Calculated properties

| Crystal | System | Method | Remark | Result |
|---|---|---|---|---|
| amorphous Ga-Zn oxide (Ga:Zn = 1:2) | Zn atom (bonded to 4 O at 1.86 to 2.28 Å), defect-free, quenched sample 3 | r²SCAN | such values missed their lab check; a learned potential made the glass | electric quadrupole interaction constant C_Q(⁶⁷Zn) 36.7 MHz; quadrupolar asymmetry 0.82 |
| amorphous GaZnO_x (Ga/Zn = 1/5) | Zn atom (bonded to 4 O; 3.69 Å from the defect) at interstitial H (charge +1; as a hydroxyl; nearest metals Zn at 2.4 Å, Zn at 2.5 Å, Zn at 2.6 Å, Zn at 2.6 Å and Ga at 2.8 Å) | r²SCAN | such values missed their lab check; a learned potential made the glass | electric quadrupole interaction constant C_Q(⁶⁷Zn) 16.8 MHz; quadrupolar asymmetry 0.39 |
| amorphous In-Zn oxide (In:Zn = 1:3) | Zn atom (bonded to 4 O at 1.88 to 2.13 Å), defect-free, quenched sample 5 | r²SCAN | such values missed their lab check; a learned potential made the glass | electric quadrupole interaction constant C_Q(⁶⁷Zn) 25.6 MHz; quadrupolar asymmetry 0.67 |
| amorphous InZnO_x (In/Zn = 1/2) | Zn atom (bonded to 4 O; 3.00 Å from the defect) at interstitial H (charge -1; as H on metal; nearest metals Zn at 1.6 Å, Zn at 1.9 Å, In at 2.2 Å, Zn at 3.0 Å and In at 3.4 Å) | HSE06 on r2SCAN geometries | such values missed their lab check; a learned potential made the glass; usually not the lowest form at this charge | electric quadrupole interaction constant C_Q(⁶⁷Zn) 44.4 MHz |
| amorphous 5:1:3 indium-gallium-zinc oxide | Zn atom (bonded to 5 O; 3.35 Å from the defect) at interstitial H (charge -1; as H on metal; nearest metals Zn at 1.7 Å, In at 1.9 Å, Zn at 2.5 Å, Ga at 2.9 Å and In at 3.2 Å) | LAK on r2SCAN geometries | such values missed their lab check; a learned potential made the glass; usually not the lowest form at this charge | electric quadrupole interaction constant C_Q(⁶⁷Zn) 15.9 MHz |
| amorphous 1:3:6 indium-gallium-zinc oxide | Zn atom (bonded to 4 O; 3.50 Å from the defect) at an O vacancy (charge +2; the missing O was bonded to 1 Ga and 2 Zn; nearest metals Zn at 2.3 Å, Zn at 2.4 Å, Ga at 2.5 Å, Zn at 2.9 Å and Ga at 3.0 Å) | r²SCAN | such values missed their lab check; a learned potential made the glass | electric quadrupole interaction constant C_Q(⁶⁷Zn) 27.7 MHz; quadrupolar asymmetry 0.36 |
| amorphous InZnO_x (In/Zn = 5/1) | Zn atom (bonded to 4 O; 2.46 Å from the defect) at interstitial H (charge -1; as H on metal; nearest metals Zn at 1.7 Å, In at 2.0 Å, Zn at 2.5 Å, Zn at 3.2 Å and In at 3.3 Å) | LAK on r2SCAN geometries | such values missed their lab check; a learned potential made the glass; usually not the lowest form at this charge | electric quadrupole interaction constant C_Q(⁶⁷Zn) -18.4 MHz |
| amorphous Ga-Zn oxide (Ga:Zn = 1:1) | Zn atom (bonded to 4 O; 3.34 Å from the defect) at an O vacancy with one H 2.5 Å away (charge -1; as H on metal; the missing O was bonded to 1 Ga and 2 Zn; the metals nearest to the vacant site are Ga at 1.6 Å, Zn at 1.7 Å, Zn at 2.2 Å, Ga at 2.9 Å and Ga at 3.3 Å) | HSE06 on r2SCAN geometries | such values missed their lab check; a learned potential made the glass; metals trap two of the electrons | electric quadrupole interaction constant C_Q(⁶⁷Zn) 21.7 MHz |
| amorphous InZnO_x (In/Zn = 1/5) | Zn atom (bonded to 4 O; 3.22 Å from the defect) at an O vacancy holding one H (charge +1; as H on metal; the missing O was bonded to 1 In and 3 Zn; nearest metals Zn at 2.0 Å, Zn at 2.2 Å, In at 2.6 Å, Zn at 2.7 Å and Zn at 3.2 Å) | HSE06 on r2SCAN geometries | such values missed their lab check; a learned potential made the glass | electric quadrupole interaction constant C_Q(⁶⁷Zn) 16.9 MHz |
| amorphous In-Zn oxide (In:Zn = 2:1) | Zn atom (bonded to 4 O; 2.91 Å from the defect) at interstitial H (charge -1; as H on metal; nearest metals In at 1.9 Å, In at 2.0 Å, Zn at 2.9 Å, In at 3.1 Å and In at 3.1 Å) | r²SCAN | such values missed their lab check; a learned potential made the glass; usually not the lowest form at this charge; the sign means little, as η is near 1 | electric quadrupole interaction constant C_Q(⁶⁷Zn) 20.5 MHz; quadrupolar asymmetry 0.96 |
| amorphous In-Ga-Zn oxide (In:Ga:Zn = 1:4:1) | Zn atom (neighbours O at 2.00, 2.02, 2.04 and 2.17 Å; H at 1.67 Å; nearest metal Ga at 2.89 Å; 1.67 Å from the defect) at interstitial H (charge -1; as H on metal; nearest metals Zn at 1.7 Å, In at 1.8 Å, Ga at 2.8 Å, Ga at 2.9 Å and Ga at 3.4 Å) | HSE06 on r2SCAN geometries | such values missed their lab check; a learned potential made the glass; usually not the lowest form at this charge; the sign means little, as η is near 1 | electric quadrupole interaction constant C_Q(⁶⁷Zn) 15.5 MHz; quadrupolar asymmetry 1 |
| amorphous 2:1:3 indium-gallium-zinc oxide | Zn atom (bonded to 4 O; 3.23 Å from the defect) at an O vacancy holding one H (charge -1; as H on metal; the missing O was bonded to 1 In and 2 Zn; nearest metals Zn at 1.2 Å, In at 1.8 Å, Zn at 2.0 Å, Zn at 3.2 Å and Zn at 3.3 Å) | HSE06 on r2SCAN geometries | such values missed their lab check; a learned potential made the glass; it may ionize in a larger cell; metals trap two of the electrons, and in HSE06 such forms are almost never as stable as charge +1; the sign means little, as η is near 1 | electric quadrupole interaction constant C_Q(⁶⁷Zn) 11.0 MHz |